With r2SCAN, we obtain for Ti3Mo2 in R-3m a V/N of 16.2 Å3/atom. Calculations on TeO3 in R-3c (+1.6% biaxial strain in the (10-10) plane) with HSE06 yield a calculated minimum direct band gap of 2.667 eV. Calculations on Ni3Ga2Al in P4/mmm with optB86b-vdW yield an electronic density of states near the Fermi level (within about 0.4 eV) of 0.465 states/eV per atom. With SOGGA, we obtain for TaCoCuAl in Pmm2 an electronic density of states near the Fermi level (within about 0.2 eV) of 0.687 states/eV per atom and an average v_F of 3.142 10⁵ m/s. Calculations on YZrZn2 in Amm2 with r2SCAN yield a ρ_calc of 6.191 g/cm3, a mean nearest-neighbour distance of 2.778 angstrom, an a of 4.285 angstrom, a lattice constant b of 3.515 angstrom, a cell length c of 11.07 angstrom and a ⟨d_NN⟩ (Zn site, 9-fold coordination) of 2.897 angstrom. Calculations on NaBi2TaO6 in R3 (+1.5% biaxial strain in the (10-10) plane) with PBEsol yield a static relative permittivity of 27.6. Calculations on Ta2HfC2Si in I4mm with r²SCAN+SOC yield an electronic density of states near the Fermi level (within about 0.2 eV) of 0.315 states/eV per atom. Calculations on Ti4S5Te3 in P3m1 with r2SCAN yield a calculated band gap E_g of 0.00 eV. With PBEsol, we obtain for CGe2Si2 in Imm2 a formation energy of 0.36 eV per atom. With HSE06, we obtain for Ti2InN in R3m (remark: doubtful: it includes the strain energy of another functional's geometry) a formation energy of -1.14 eV per atom. With PET-MAD-S 1.6 (machine-learned potential), we obtain for CaPbSe2 in R-3m a formation energy of -1.49 eV per atom. Calculations on Sn2Si7C in R3m (-1.5% (0001) biaxial strain) with OFR2 yield an electronic density of states near the Fermi level (within about 0.2 eV) of 0.111 states/eV per atom. Calculations on Ca3Bi2 in P-3m1 with HSE12s (remark: doubtful: it relaxed to a cell whose proportions differ from the given one's by over 8%) yield a calculated band gap E_g of 1.04 eV. With TM, we obtain for Zn2Al2Se5 in P-3m1 (remark: doubtful: it includes the strain energy of another functional's geometry) a formation energy of -0.64 eV per atom. With PBEsol, we obtain for MgZn3Se3Te in Pmm2 (remark: doubtful) a one-third of the trace of the high-frequency dielectric tensor of 7.100 and an isotropically averaged refractive index n(λ → ∞) of 2.665. With r2SCAN, we obtain for BaTiWO6 in P312 a V/N of 14.8 Å3/atom.